r2SCAN with a full core hole run on amorphous Ga-Zn mixed oxide with a molar Ga-to-Zn ratio of 1:2, O atom (neighbours Ga at 1.87 Å (which has 4 O), Zn at 1.97 Å (4 O), Zn at 2.03 Å (4 O), Zn at 2.43 Å (5 O); 2.29 Å from the defect) at an O vacancy (charge +2; the missing O was bonded to 1 Ga and 2 Zn; nearest metals Zn at 2.0 Å, Ga at 2.0 Å, Zn at 2.2 Å, Ga at 3.2 Å and Zn at 3.2 Å), smeared by 1 eV, energy axis anchored to the peak position measured for ZnO (remark: not checked against measurements; a learned potential made the glass; includes a lasting rearrangement of the glass) finished: peak cross-section of the O K-edge absorption (1st of 2 peaks) = 1.03 Mb, peak cross-section of the O K-edge absorption (2nd of 2 peaks) = 0.74 Mb
r2SCAN with half a core hole run on amorphous Ga-Zn mixed oxide with a molar Ga-to-Zn ratio of 2:1, O atom (neighbours Ga at 1.86 Å (which has 4 O), Zn at 2.03 Å (4 O), Zn at 2.05 Å (4 O), Zn at 2.11 Å (5 O)), sample 5, generated by quenching, no defect introduced, smeared by 1 eV, energy axis anchored to the peak position measured for ZnO (remark: not checked against measurements; a learned potential made the glass) finished: peak cross-section of the O K-edge absorption (1st of 2 peaks) = 1.42 Mb, peak cross-section of the O K-edge absorption (2nd of 2 peaks) = 0.90 Mb
LAK with a full core hole on r2SCAN geometries run on amorphous Ga-Zn mixed oxide with a molar Ga-to-Zn ratio of 5:1, O atom (neighbours Ga at 1.86 Å (which has 4 O), Ga at 1.89 Å (5 O), Zn at 2.04 Å (4 O)), sample 2, generated by quenching, no defect introduced, smeared by 1 eV, energy axis anchored to the peak position measured for ZnO (remark: not checked against measurements; a learned potential made the glass) finished: peak cross-section of the O K-edge absorption (1st of 2 peaks) = 1.20 Mb, peak cross-section of the O K-edge absorption (2nd of 2 peaks) = 0.57 Mb
LAK with a full core hole on r2SCAN geometries run on amorphous-phase In2O3, O atom (neighbours In at 2.15 Å (which has 5 O), In at 2.16 Å (5 O), In at 2.27 Å (4 O), In at 2.33 Å (6 O); 2.94 Å from the defect) at an O vacancy (charge 0; the missing O was bonded to 3 In; nearest metals In at 1.9 Å, In at 2.0 Å, In at 2.3 Å, In at 2.5 Å and In at 3.4 Å), smeared by 1 eV, energy axis anchored to the peak position measured for ZnO (remark: not checked against measurements; a learned potential made the glass; it may ionize in a larger cell; includes a lasting rearrangement of the glass) finished: peak cross-section of the O K-edge absorption (1st of 3 peaks) = 0.97 Mb, peak cross-section of the O K-edge absorption (2nd of 3 peaks) = 0.78 Mb, peak cross-section of the O K-edge absorption (3rd of 3 peaks) = 0.74 Mb
r2SCAN with half a core hole run on amorphous In-Ga-Zn-O (In:Ga:Zn = 2:1:1), O atom (neighbours Zn at 1.95 Å (which has 4 O), Zn at 1.97 Å (4 O), In at 2.13 Å (6 O), In at 2.21 Å (6 O)), sample 5, generated by quenching, no defect introduced, smeared by 1 eV, energy axis anchored to the peak position measured for ZnO (remark: not checked against measurements; a learned potential made the glass) finished: peak cross-section of the O K-edge absorption (1st of 3 peaks) = 1.04 Mb, peak cross-section of the O K-edge absorption (2nd of 3 peaks) = 1.15 Mb, peak cross-section of the O K-edge absorption (3rd of 3 peaks) = 0.35 Mb
LAK with a full core hole on r2SCAN geometries run on amorphous In-Ga oxide (In:Ga = 1:2), O atom (neighbours Ga at 1.83 Å (which has 4 O), Ga at 1.93 Å (5 O), In at 2.11 Å (5 O)), defect-free, quenched sample 7, 1 eV broadening, energy scale calibrated to ZnO's measured peak (remark: not checked against measurements; a learned potential made the glass) finished: peak cross-section of the O K-edge absorption (1st of 4 peaks) = 1.15 Mb, peak cross-section of the O K-edge absorption (2nd of 4 peaks) = 0.74 Mb, peak cross-section of the O K-edge absorption (3rd of 4 peaks) = 0.77 Mb, peak cross-section of the O K-edge absorption (4th of 4 peaks) = 0.45 Mb
r2SCAN with half a core hole run on amorphous In-Zn mixed oxide with a molar In-to-Zn ratio of 1:1, O atom (neighbours Zn at 1.98 Å (which has 4 O), In at 2.15 Å (5 O), In at 2.16 Å (5 O), Zn at 2.20 Å (5 O)), sample 6, generated by quenching, no defect introduced, smeared by 1 eV, energy axis anchored to the peak position measured for ZnO (remark: not checked against measurements; a learned potential made the glass) finished: peak cross-section of the O K-edge absorption (1st of 3 peaks) = 0.66 Mb, peak cross-section of the O K-edge absorption (2nd of 3 peaks) = 1.15 Mb, peak cross-section of the O K-edge absorption (3rd of 3 peaks) = 0.37 Mb
r2SCAN with a full core hole run on amorphous In-Ga-Zn-O (In:Ga:Zn = 10:1:1), O atom (neighbours Ga at 1.80 Å (which has 4 O), In at 2.07 Å (6 O), In at 2.10 Å (6 O)), sample 6, generated by quenching, no defect introduced, smeared by 1 eV, energy axis anchored to the peak position measured for ZnO (remark: not checked against measurements; a learned potential made the glass) finished: peak cross-section of the O K-edge absorption (1st of 4 peaks) = 1.28 Mb, peak cross-section of the O K-edge absorption (2nd of 4 peaks) = 0.85 Mb, peak cross-section of the O K-edge absorption (3rd of 4 peaks) = 0.67 Mb, peak cross-section of the O K-edge absorption (4th of 4 peaks) = 0.34 Mb
r2SCAN with half a core hole run on amorphous In-Ga oxide (In:Ga = 3:1), O atom (neighbours Ga at 1.90 Å (which has 5 O), In at 2.12 Å (5 O), In at 2.18 Å (6 O)), defect-free, quenched sample 8, 1 eV broadening, energy scale calibrated to ZnO's measured peak (remark: not checked against measurements; a learned potential made the glass) finished: peak cross-section of the O K-edge absorption (1st of 3 peaks) = 1.11 Mb, peak cross-section of the O K-edge absorption (2nd of 3 peaks) = 0.91 Mb, peak cross-section of the O K-edge absorption (3rd of 3 peaks) = 0.94 Mb
LAK with a full core hole on r2SCAN geometries run on amorphous In-Ga-Zn-O (In:Ga:Zn = 1:3:6), O atom (neighbours Zn at 1.86 Å (which has 4 O), Zn at 1.87 Å (4 O), Zn at 1.93 Å (4 O)), sample 8, generated by quenching, no defect introduced, smeared by 1 eV, energy axis anchored to the peak position measured for ZnO (remark: not checked against measurements; a learned potential made the glass) finished: peak cross-section of the O K-edge absorption (1st of 3 peaks) = 1.05 Mb, peak cross-section of the O K-edge absorption (2nd of 3 peaks) = 0.64 Mb, peak cross-section of the O K-edge absorption (3rd of 3 peaks) = 0.50 Mb
r2SCAN with a full core hole run on amorphous In-Ga-Zn-O (In:Ga:Zn = 2:3:1), O atom (of a hydroxyl; neighbours Ga at 2.10 Å (which has 6 O), In at 2.29 Å (6 O), Zn at 2.32 Å (5 O); H at 0.989 Å; 0.99 Å from the defect) at interstitial H (charge +1; as a hydroxyl; nearest metals Ga at 2.5 Å, Zn at 2.6 Å, Zn at 2.8 Å, In at 2.9 Å and In at 2.9 Å), smeared by 1 eV, energy axis anchored to the peak position measured for ZnO (remark: not checked against measurements; a learned potential made the glass) finished: peak cross-section of the O K-edge absorption (1st of 2 peaks) = 1.07 Mb, peak cross-section of the O K-edge absorption (2nd of 2 peaks) = 1.38 Mb
LAK with a full core hole on r2SCAN geometries run on amorphous In-Ga-Zn-O (In:Ga:Zn = 2:1:3), O atom (of a hydroxyl; neighbours In at 2.12 Å (which has 4 O), In at 2.32 Å (5 O), In at 2.60 Å (6 O); H at 0.973 Å; 0.97 Å from the defect) at interstitial H (charge +1; as a hydroxyl; nearest metals In at 2.5 Å, In at 2.7 Å, In at 2.8 Å, Zn at 2.9 Å and Zn at 3.1 Å), smeared by 1 eV, energy axis anchored to the peak position measured for ZnO (remark: not checked against measurements; a learned potential made the glass) finished: peak cross-section of the O K-edge absorption (1st of 2 peaks) = 1.18 Mb, peak cross-section of the O K-edge absorption (2nd of 2 peaks) = 1.00 Mb
r2SCAN with half a core hole run on amorphous In-Ga mixed oxide with a molar In-to-Ga ratio of 2:1, O atom (neighbours Ga at 1.90 Å (which has 5 O), In at 2.13 Å (5 O), In at 2.23 Å (6 O), In at 2.52 Å (7 O)), sample 7, generated by quenching, no defect introduced, smeared by 1 eV, energy axis anchored to the peak position measured for ZnO (remark: not checked against measurements; a learned potential made the glass) finished: peak cross-section of the O K-edge absorption (1st of 3 peaks) = 1.05 Mb, peak cross-section of the O K-edge absorption (2nd of 3 peaks) = 0.87 Mb, peak cross-section of the O K-edge absorption (3rd of 3 peaks) = 0.52 Mb
r2SCAN with half a core hole run on amorphous InGaZnO4 of low density (4.75 g/cm³), O atom (neighbours In at 2.01 Å (which has 5 O), In at 2.09 Å (6 O), In at 2.11 Å (6 O)), defect-free, quenched sample 6, 1 eV broadening, energy scale calibrated to ZnO's measured peak (remark: not checked against measurements; a learned potential made the glass) finished: peak cross-section of the O K-edge absorption (1st of 2 peaks) = 1.22 Mb, peak cross-section of the O K-edge absorption (2nd of 2 peaks) = 0.80 Mb
r2SCAN with half a core hole run on amorphous In-Ga-Zn-O (In:Ga:Zn = 1:3:2), O atom (neighbours Ga at 1.88 Å (which has 4 O), Zn at 1.99 Å (4 O), Zn at 2.08 Å (5 O), Zn at 2.20 Å (4 O); 2.79 Å from the defect) at an O vacancy (charge 0; the missing O was bonded to 2 In and 2 Zn; nearest metals Zn at 1.4 Å, In at 1.8 Å, Zn at 2.3 Å, In at 3.1 Å and Zn at 3.2 Å), smeared by 1 eV, energy axis anchored to the peak position measured for ZnO (remark: not checked against measurements; a learned potential made the glass) finished: peak cross-section of the O K-edge absorption (1st of 4 peaks) = 1.39 Mb, peak cross-section of the O K-edge absorption (2nd of 4 peaks) = 0.98 Mb, peak cross-section of the O K-edge absorption (3rd of 4 peaks) = 0.58 Mb, peak cross-section of the O K-edge absorption (4th of 4 peaks) = 0.59 Mb
r2SCAN with half a core hole run on amorphous-phase Ga2O3, O atom (neighbours Ga at 1.87 Å (which has 4 O), Ga at 1.91 Å (4 O), Ga at 1.92 Å (3 O); 3.22 Å from the defect) at an O vacancy (charge 0; the missing O was bonded to 3 Ga; nearest metals Ga at 1.4 Å, Ga at 1.7 Å, Ga at 2.5 Å, Ga at 3.3 Å and Ga at 3.4 Å), smeared by 1 eV, energy axis anchored to the peak position measured for ZnO (remark: not checked against measurements; a learned potential made the glass) finished: peak cross-section of the O K-edge absorption (1st of 3 peaks) = 0.81 Mb, peak cross-section of the O K-edge absorption (2nd of 3 peaks) = 1.48 Mb, peak cross-section of the O K-edge absorption (3rd of 3 peaks) = 0.44 Mb
LAK with a full core hole on r2SCAN geometries run on amorphous In-Ga-Zn-O (In:Ga:Zn = 1:2:1), O atom (neighbours Ga at 1.89 Å (which has 4 O), Ga at 1.94 Å (5 O), Ga at 1.95 Å (4 O); 3.29 Å from the defect) at an O vacancy (charge +2; the missing O was bonded to 1 In and 2 Ga; nearest metals Ga at 2.1 Å, Ga at 2.3 Å, In at 3.2 Å, In at 3.4 Å and Ga at 3.5 Å), smeared by 1 eV, energy axis anchored to the peak position measured for ZnO (remark: not checked against measurements; a learned potential made the glass; the structure isn't a minimum in HSE06; includes a lasting rearrangement of the glass) finished: peak cross-section of the O K-edge absorption (the only peak) = 1.36 Mb
r2SCAN with a full core hole run on amorphous In-Ga-Zn-O (In:Ga:Zn = 2:2:1), O atom (neighbours Ga at 1.81 Å (which has 4 O), Ga at 1.95 Å (5 O), Zn at 2.08 Å (5 O)), sample 6, generated by quenching, no defect introduced, smeared by 1 eV, energy axis anchored to the peak position measured for ZnO (remark: not checked against measurements; a learned potential made the glass) finished: peak cross-section of the O K-edge absorption (1st of 2 peaks) = 1.17 Mb, peak cross-section of the O K-edge absorption (2nd of 2 peaks) = 0.56 Mb
r2SCAN with half a core hole run on amorphous In-Zn mixed oxide with a molar In-to-Zn ratio of 1:5, O atom (neighbours Zn at 1.90 Å (which has 3 O), Zn at 1.94 Å (4 O), Zn at 1.98 Å (4 O), Zn at 2.03 Å (4 O); 3.02 Å from the defect) at an O vacancy (charge 0; the missing O was bonded to 1 In and 3 Zn; nearest metals In at 2.1 Å, Zn at 2.2 Å, Zn at 2.5 Å, Zn at 2.7 Å and Zn at 3.1 Å), smeared by 1 eV, energy axis anchored to the peak position measured for ZnO (remark: not checked against measurements; a learned potential made the glass; it may ionize in a larger cell) finished: peak cross-section of the O K-edge absorption (the only peak) = 1.36 Mb
LAK with a full core hole on r2SCAN geometries run on amorphous In-Ga-Zn-O (In:Ga:Zn = 1:1:2), O atom (neighbours Ga at 1.92 Å (which has 4 O), Ga at 1.99 Å (4 O), In at 2.10 Å (5 O), Zn at 2.32 Å (4 O); 3.8 Å from the defect) at an O vacancy (charge +2; the missing O was bonded to 2 Ga and 1 Zn; nearest metals Zn at 1.9 Å, Ga at 2.2 Å, Zn at 2.5 Å, Zn at 2.6 Å and Ga at 2.9 Å), smeared by 1 eV, energy axis anchored to the peak position measured for ZnO (remark: not checked against measurements; a learned potential made the glass; includes a lasting rearrangement of the glass) finished: peak cross-section of the O K-edge absorption (1st of 3 peaks) = 1.03 Mb, peak cross-section of the O K-edge absorption (2nd of 3 peaks) = 0.85 Mb, peak cross-section of the O K-edge absorption (3rd of 3 peaks) = 0.37 Mb
LAK with a full core hole on r2SCAN geometries run on amorphous In-Ga-Zn-O (In:Ga:Zn = 5:1:6), O atom (neighbours Ga at 1.84 Å (which has 5 O), Zn at 1.99 Å (5 O), Zn at 2.06 Å (5 O), In at 2.11 Å (5 O)), sample 5, generated by quenching, no defect introduced, smeared by 1 eV, energy axis anchored to the peak position measured for ZnO (remark: not checked against measurements; a learned potential made the glass) finished: peak cross-section of the O K-edge absorption (1st of 3 peaks) = 1.12 Mb, peak cross-section of the O K-edge absorption (2nd of 3 peaks) = 0.58 Mb, peak cross-section of the O K-edge absorption (3rd of 3 peaks) = 0.61 Mb
LAK with a full core hole on r2SCAN geometries run on amorphous In-Ga-Zn-O (In:Ga:Zn = 4:2:3), O atom (neighbours Ga at 1.87 Å (which has 4 O), Zn at 2.07 Å (5 O), In at 2.12 Å (6 O), In at 2.30 Å (6 O)), sample 6, generated by quenching, no defect introduced, smeared by 1 eV, energy axis anchored to the peak position measured for ZnO (remark: not checked against measurements; a learned potential made the glass) finished: peak cross-section of the O K-edge absorption (1st of 4 peaks) = 1.04 Mb, peak cross-section of the O K-edge absorption (2nd of 4 peaks) = 0.83 Mb, peak cross-section of the O K-edge absorption (3rd of 4 peaks) = 0.87 Mb, peak cross-section of the O K-edge absorption (4th of 4 peaks) = 0.35 Mb
LAK with a full core hole on r2SCAN geometries run on amorphous Ga-Zn mixed oxide with a molar Ga-to-Zn ratio of 1:5, O atom (neighbours Ga at 1.88 Å (which has 4 O), Zn at 1.95 Å (4 O), Zn at 1.99 Å (4 O), Zn at 2.01 Å (5 O)), sample 3, generated by quenching, no defect introduced, smeared by 1 eV, energy axis anchored to the peak position measured for ZnO (remark: not checked against measurements; a learned potential made the glass) finished: peak cross-section of the O K-edge absorption (1st of 3 peaks) = 0.91 Mb, peak cross-section of the O K-edge absorption (2nd of 3 peaks) = 0.97 Mb, peak cross-section of the O K-edge absorption (3rd of 3 peaks) = 0.50 Mb
r2SCAN with a full core hole run on amorphous In-Ga-Zn-O (In:Ga:Zn = 5:1:3), O atom (of a hydroxyl; neighbours Zn at 2.10 Å (which has 5 O), In at 2.16 Å (6 O), In at 2.23 Å (5 O); H at 0.977 Å; 0.98 Å from the defect) at interstitial H (charge +1; as a hydroxyl; nearest metals Zn at 2.4 Å, Zn at 2.5 Å, Zn at 2.5 Å, In at 2.6 Å and In at 2.7 Å), smeared by 1 eV, energy axis anchored to the peak position measured for ZnO (remark: not checked against measurements; a learned potential made the glass; the structure isn't a minimum in HSE06; includes a lasting rearrangement of the glass) finished: peak cross-section of the O K-edge absorption (1st of 3 peaks) = 1.38 Mb, peak cross-section of the O K-edge absorption (2nd of 3 peaks) = 0.88 Mb, peak cross-section of the O K-edge absorption (3rd of 3 peaks) = 0.73 Mb
LAK with a full core hole on r2SCAN geometries run on amorphous In-Zn oxide (In:Zn = 1:2), O atom (neighbours Zn at 1.97 Å (which has 4 O), In at 2.06 Å (4 O), Zn at 2.13 Å (4 O), In at 2.28 Å (6 O)), defect-free, quenched sample 5, 1 eV broadening, energy scale calibrated to ZnO's measured peak (remark: not checked against measurements; a learned potential made the glass) finished: peak cross-section of the O K-edge absorption (1st of 3 peaks) = 0.90 Mb, peak cross-section of the O K-edge absorption (2nd of 3 peaks) = 0.78 Mb, peak cross-section of the O K-edge absorption (3rd of 3 peaks) = 0.52 Mb
LAK with a full core hole on r2SCAN geometries run on amorphous In-Zn oxide (In:Zn = 5:1), O atom (neighbours In at 2.06 Å (which has 4 O), In at 2.13 Å (6 O), In at 2.13 Å (6 O), In at 2.46 Å (6 O)), defect-free, quenched sample 5, 1 eV broadening, energy scale calibrated to ZnO's measured peak (remark: not checked against measurements; a learned potential made the glass) finished: peak cross-section of the O K-edge absorption (1st of 2 peaks) = 0.85 Mb, peak cross-section of the O K-edge absorption (2nd of 2 peaks) = 0.82 Mb
r2SCAN with a full core hole run on amorphous In-Zn oxide (In:Zn = 1:3), O atom (neighbours Zn at 1.95 Å (which has 4 O), Zn at 2.03 Å (5 O), Zn at 2.11 Å (4 O), In at 2.19 Å (5 O); 1.75 Å from the defect) at an O vacancy (charge +2; the missing O was bonded to 1 In and 2 Zn; nearest metals Zn at 2.2 Å, In at 2.2 Å, Zn at 2.2 Å, Zn at 2.5 Å and Zn at 2.8 Å), 1 eV broadening, energy scale calibrated to ZnO's measured peak (remark: not checked against measurements; a learned potential made the glass) finished: peak cross-section of the O K-edge absorption (1st of 3 peaks) = 1.03 Mb, peak cross-section of the O K-edge absorption (2nd of 3 peaks) = 0.82 Mb, peak cross-section of the O K-edge absorption (3rd of 3 peaks) = 0.55 Mb
r2SCAN with a full core hole run on amorphous In-Ga-Zn-O (In:Ga:Zn = 3:2:1), O atom (neighbours Ga at 1.89 Å (which has 3 O), Zn at 1.93 Å (4 O), In at 2.11 Å (5 O); 3.18 Å from the defect) at an O vacancy (charge 0; the missing O was bonded to 2 In, 1 Ga and 1 Zn; nearest metals Zn at 1.7 Å, Ga at 1.7 Å, In at 2.6 Å, In at 3.0 Å and In at 3.7 Å), smeared by 1 eV, energy axis anchored to the peak position measured for ZnO (remark: not checked against measurements; a learned potential made the glass) finished: peak cross-section of the O K-edge absorption (1st of 5 peaks) = 0.68 Mb, peak cross-section of the O K-edge absorption (2nd of 5 peaks) = 0.71 Mb, peak cross-section of the O K-edge absorption (3rd of 5 peaks) = 0.70 Mb, peak cross-section of the O K-edge absorption (4th of 5 peaks) = 0.72 Mb, peak cross-section of the O K-edge absorption (5th of 5 peaks) = 0.44 Mb
r2SCAN with a full core hole run on amorphous Ga-Zn mixed oxide with a molar Ga-to-Zn ratio of 1:1, O atom (neighbours Ga at 1.81 Å (which has 5 O), Ga at 1.84 Å (4 O), Zn at 2.06 Å (4 O)), sample 3, generated by quenching, no defect introduced, smeared by 1 eV, energy axis anchored to the peak position measured for ZnO (remark: not checked against measurements; a learned potential made the glass) finished: peak cross-section of the O K-edge absorption (1st of 3 peaks) = 0.92 Mb, peak cross-section of the O K-edge absorption (2nd of 3 peaks) = 1.27 Mb, peak cross-section of the O K-edge absorption (3rd of 3 peaks) = 0.43 Mb
r2SCAN with half a core hole run on amorphous In-Ga mixed oxide with a molar In-to-Ga ratio of 1:5, O atom (neighbours Ga at 1.86 Å (which has 4 O), Ga at 1.87 Å (4 O), In at 2.17 Å (6 O)), sample 8, generated by quenching, no defect introduced, smeared by 1 eV, energy axis anchored to the peak position measured for ZnO (remark: not checked against measurements; a learned potential made the glass) finished: peak cross-section of the O K-edge absorption (1st of 4 peaks) = 0.80 Mb, peak cross-section of the O K-edge absorption (2nd of 4 peaks) = 1.30 Mb, peak cross-section of the O K-edge absorption (3rd of 4 peaks) = 1.13 Mb, peak cross-section of the O K-edge absorption (4th of 4 peaks) = 0.47 Mb